First-principles data

Task: estimate the r²SCAN+rVV10 result for LiMnS2 (lithium manganese sulfide) in Pnnm, #58.
Answer: volume per atom 16.0 Å3/atom

Task: estimate the DFT-r2SCAN result for BiHgF6 (bismuth mercury fluoride) in Fm-3m, #225.
Answer: formation energy per atom -1.95 eV/atom

Task: estimate the r²SCAN+U fit to orders, Monte Carlo result for Li2NiFe2O5 (lithium nickel iron oxide) in C2/m, #12 (transition: Curie).
Answer: Curie temperature T_C by total-energy mapping 195 K

Q: What does G0W0 from r²SCAN give for Na2Ca3Si3O10 in C2/c, #15?
A: The calculated E_g,dir − E_g (G0W0, no excitonic effects) is 0.10 eV.

Q: What does DFT-r2SCAN give for TlGaO2 in Ima2?
A: The volumetric mass density is 8.09 g/cm^3, the decomposition energy (negative if stable) is -17 meV atom⁻¹ and the cohesive energy is 4.22 eV/atom.

As measured, NiS2 (Pa-3) has a band gap of 0.27 eV.
Task: estimate the DFT-PBE result for NiS2 in P21/c.
Answer: calculated electronic band gap 0.52 eV

Task: estimate the r²SCAN+U result for NiVO3 (nickel vanadium oxide) in P-1, #2.
Answer: volume per atom 9.8 Å3/atom

Task: estimate the DFT-r2SCAN result for Ba8LaFe intermetallic in P-3m1, #164.
Answer: calculated electronic band gap 0.00 eV

Task: estimate the DFT-PBE result for Na2CoH5 (sodium cobalt hydride) in P4/mmm, #123.
Answer: volumetric mass density 2.16 g/cm^3, decomposition energy (negative if stable) 16 meV atom⁻¹ and cohesive energy 2.48 eV/atom

Measurements on Na0.5Bi0.5TiO3 (alloy, R3c) find an optical gap of 3.03 eV (ceramic, direct-gap Tauc plot, UV-visible Tauc plot).
Task: estimate the DFT-r2SCAN result for NaBiTi2O6 (sodium bismuth titanium oxide) in Fm-3m, #225.
Answer: calculated minimum direct band gap 2.25 eV

Task: estimate the DFT-HSE06 result for Ba2Pt10Ag2Hg5 intermetallic in C2, #5.
Answer: calculated electronic band gap 0.00 eV

Task: estimate the DFT-r2SCAN result for Ba5Te3I4 in C2/m, #12.
Answer: formation energy per atom -2.02 eV/atom

Q: What does HSEsol give for RbLiHgCl4 (rubidium lithium mercury chloride) in I-4, #82?
A: The formation energy per atom is -1.47 eV/atom.

Q: What does DFT (LDA) give for IrSi3BAs4 in P1, #1?
A: The volume per atom is 16.9 Å3/atom.

Q: What does DFT-HSE06 give for BiB2O3F3 in P1, #1?
A: The volume per atom is 11.7 Å3/atom.

Task: estimate the DFT-HSE06 result for HfPdSb in Pnma.
Answer: calculated electronic band gap 0.00 eV